Calculated properties

| Compound | System | Functional | Remark | Result |
|---|---|---|---|---|
| gaseous CoOBr2 | name: dibromooxocobalt | binary-encounter-Bethe (BEB) theory on Hartree-Fock orbitals with an ωB97M-V threshold | not checked against measurements; its ionization threshold is unsure | electron-impact ionisation rate coefficient for Maxwellian electrons at kT = 2 eV 2.6e-16 m³/s; electron-impact ionisation rate coefficient for Maxwellian electrons at kT = 3 eV 2.4e-15 m³/s; electron-impact ionisation rate coefficient for Maxwellian electrons at kT = 5 eV 1.6e-14 m³/s |
| fluorinated monoclinic HfO2(-111), with 18.3 F per nm² | recoil ejection of O from the surface, kick 50° from the outward normal at a random open azimuth to the O atom, which has 3 O-Hf bonds to the surface and lies 1.84 Å below the highest atom, 1.31 nm² cell at 0 K, one trajectory after a recoil of 14.48 eV | r²SCAN molecular dynamics | - | restoring force F acting on the recoiling O atom at 6.29 fs 1.53 eV/Å; restoring force F acting on the recoiling O atom at 12.75 fs 4.67 eV/Å; restoring force F acting on the recoiling O atom at 20.53 fs 1.84 eV/Å; restoring force F acting on the recoiling O atom at 30.8 fs 1.28 eV/Å; restoring force F acting on the recoiling O atom at 41.67 fs 0.87 eV/Å; restoring force F acting on the recoiling O atom at 54.49 fs 0.30 eV/Å |
| the transition state for diffusion of P into the stepped Ru(10-15) surface | 1.0 P atoms/nm², between its most stable site on the surface and that 2.15 to 4.3 Å deep | rev-vdW-DF2 | - | frozen-host vibration frequency of the phosphorus atom for the softer of its two modes transverse to the path 491 1/cm; vibrational wavenumber of P in the frozen host (upper of two modes normal to the path) 501 1/cm |
| O_i in amorphous InGaZnO₄ generated with a cooling rate of 270 K/ps | at a site where it rests at charge 0 as a peroxide ion, with O bonded to In at 2.15 Å, In at 2.21 Å, Zn at 2.36 Å, and O bonded to Zn at 1.99 Å, Zn at 2.12 Å, Fermi level at the conduction band minimum, against ½O2 | DD-PBE0 | a learned potential made the glass; not checked against measurements, and a related check on crystals missed; a single hole may be bound too weakly; one site in one model; a lower form of another sort isn't counted | energy of formation for charge state -1 -0.05 eV |
| glassy Ta₃N₅ | one H2 molecule, lowest-energy site in one cell, centered 2.48 Å from the nearest atom of the pristine glass, shortest contact H–N 2.41 Å | r²SCAN on r²SCAN+rVV10 geometries | not checked against measurements; a learned potential made the glass; for the intact gas, which may also react with the glass | solution energy (relative to the free gas, negative if bound) 0.34 eV |
| C-substituted GaP (F-43m, 3.12% C occupancy on the P site, 7.7×10²⁰ cm⁻³) | without spin-orbit coupling, periodic arrangement of neutral dopant atoms, undoped bulk r2SCAN cell dimensions | r²SCAN | the same calculation in HSE06 missed its lab check | calculated carrier-induced bandgap shift at matched hole density (undoped host, uniform neutralising background) 0.024 eV; hole effective mass from the plasma frequency (undoped host in jellium, same p) 0.458 m0; unscreened plasma energy Ep of the host crystal with the same hole density compensated by jellium instead of dopant ions 1.52 eV |
| cyclo[CH₂CH₂CH₂CH₂CHCH]* → cyclo[CH₂CH₂CH₂CHCHCH]* + H* on Ir(100) | - | optB88-vdW//rev-vdW-DF2 | the same calculation in rev-vdW-DF2 missed its lab check | forward barrier Ea,fwd, referenced to the adsorbed reactant 0.32 eV; transition-state energy relative to the gas-phase reactant -1.42 eV |
| a free-standing (100) film of 6 cation layers cut from polar orthorhombic (Pca21) Hf0.5Zr0.5O2 | polar axis c, Hf and Zr in alternate planes, with 2 × (O replaced by NH) on each face per 26 Å² cell | one-shot HSE06 on r²SCAN+rVV10 orbitals and geometries | not checked against measurements; the bare film is only metastable | ΔE per O → NH substitution vs. the bare slab (NH₃ in, H₂O out, negative if favorable) 1.021 eV |